At the DD-r2SCAN level, interstitial H next to interstitial O in α-quartz SiO2 (space group P3221) (net spin 1 μB at charge 0 and 0 μB at charge -1, in a metastable form at charge 0) (remark: other motions may carry the capture; the carrier moves to other atoms on the way, and a lower barrier may exist; one vibration describes it poorly; such barriers missed their lab check, and real ones can be far lower) shows a Marcus capture barrier (hole capture at charge -1) of 0.28 eV. At the HISS level, a Mn interstitial defect in Si (total spin moment of 5 μB in the +2 charge state and 4 μB in the +1 charge state) (remark: the carrier changes its orbital on the way; such barriers missed their lab check, and real ones can be far lower) shows a Marcus capture barrier (electron capture at charge +2) of 1.47 eV, a classical capture barrier from the configuration-coordinate curves (hole capture at charge +1) of 0.66 eV and a Marcus capture barrier (hole capture at charge +1) of 0.78 eV. According to DFT-r2SCAN, a complex of a H interstitial defect and a N interstitial defect in m-HfO₂ (total magnetic moment 1 μB for q = +1 and 0 μB for q = 0, metastable configuration at q = 0) (remark: one charge is never the lowest (negative U); the host also self-traps holes; such barriers missed their lab check, and real ones can be far lower) has a Marcus capture barrier (hole capture at charge 0) of 0.00 eV. According to DFT-r2SCAN, C on Si's site next to a vacancy of Si in zinc-blende SiGe (space group F-43m) (an ordered alloy, net spin 1 μB at charge +1 and 0 μB at charge 0) (remark: the same atoms are lower as another defect; the spin is unsure; may be a broken-symmetry spin state; one charge would lose its carrier to a band; the carrier changes its orbital on the way; such barriers missed their lab check, and real ones can be far lower) has a Marcus capture barrier (electron capture at charge +1) of 2.07 eV and a Marcus capture barrier (hole capture at charge 0) of 0.05 eV. According to DFT-HSE06, N-site Ge in beta-Si₃N₄ (N site, CN = 3 (Si), d_avg = 1.73 Å, M = 0 μB (q = +1), 1 μB (q = 0)) (remark: one charge is never the lowest (negative U); other motions may carry the capture; such barriers missed their lab check, and real ones can be far lower) has a Marcus capture barrier (hole capture at charge 0) of 1.06 eV. According to DFT-r2SCAN, O-site N in beta-Ga₂O₃ (space group C2/m, #12) (O site with Ga coordination number 3 and average bond distance 1.91 Å, supercell moment 1 μB for charge +2, 0 μB for charge +1, metastable atomic arrangement for charge +1) (remark: from an extrapolated curve; such barriers missed their lab check, and real ones can be far lower) has a Marcus capture barrier (electron capture at charge +2) of 0.01 eV. At the DFT-r2SCAN level, a Hf vacancy in zircon-type HfSiO₄ (total spin moment of 1 μB in the -3 charge state and 0 μB in the -4 charge state) (remark: one charge is never the lowest (negative U); less sure for a partly filled level; a real capture probably passes through an excited state; such barriers missed their lab check, and real ones can be far lower) shows a Marcus capture barrier (hole capture at charge -4) of 0.27 eV. At the DFT-r2SCAN level, Zr-site Re in monoclinic ZrO₂ (total spin moment of 2 μB in the +1 charge state and 3 μB in the 0 charge state) (remark: a lower electronic state was found; the host also self-traps holes; such barriers missed their lab check, and real ones can be far lower) shows a Marcus capture barrier (hole capture at charge 0) of 0.20 eV. At the DFT-r2SCAN level, C-site Be in 4H-SiC (space group P6₃mc, #186) (C(k) site, total magnetization 3 μ_B (q = +1) and 2 μ_B (q = 0)) (remark: one charge is never the lowest (negative U); the same atoms are lower as another defect; the spin is unsure; such barriers missed their lab check, and real ones can be far lower) shows a Marcus capture barrier (electron capture at charge +1) of 1.26 eV, a classical capture barrier from the configuration-coordinate curves (hole capture at charge 0) of 0.08 eV and a Marcus capture barrier (hole capture at charge 0) of 0.07 eV. According to DFT-HSE06, P on O's site in InGaZnO4 (space group P2/m) (with its cations ordered, on the O site with 3 In + 1 Zn neighbours at a mean 2.12 Å, net spin 1 μB at charge +6 and 0 μB at charge +5) (remark: it has rearranged away from the named sites; one charge is never the lowest (negative U); an unsure charge correction; such barriers missed their lab check, and real ones can be far lower) has a Marcus capture barrier (electron capture at charge +6) of 0.72 eV, a classical capture barrier from the configuration-coordinate curves (hole capture at charge +5) of 0.12 eV and a Marcus capture barrier (hole capture at charge +5) of 0.11 eV. At the DFT-r2SCAN level, the vacancy in Ge (total spin moment of 0 μB in the 0 charge state and 1 μB in the -1 charge state) (remark: the spin is unsure; the carrier changes its orbital on the way; depends on the cell's size; such barriers missed their lab check, and real ones can be far lower) shows a Marcus capture barrier (electron capture at charge 0) of 1.16 eV and a Marcus capture barrier (hole capture at charge -1) of 0.25 eV. According to DFT-HSE06, In-site Cr in bixbyite In₂O₃ (space group Ia3̄, #206) (In site with O coordination number 6 and average bond distance 2.18 Å, supercell moment 2 μB for charge +1, 3 μB for charge 0, metastable atomic arrangement for charge +1) (remark: the host also self-traps holes; such barriers missed their lab check, and real ones can be far lower) has a Marcus capture barrier (hole capture at charge 0) of 0.00 eV. At the DFT-HSE06 level, Ga-site Rh in GaN (total spin moment of 1 μB in the +1 charge state and 2 μB in the 0 charge state) (remark: such barriers missed their lab check, and real ones can be far lower) shows a Marcus capture barrier (electron capture at charge +1) of 0.57 eV and a Marcus capture barrier (hole capture at charge 0) of 0.28 eV.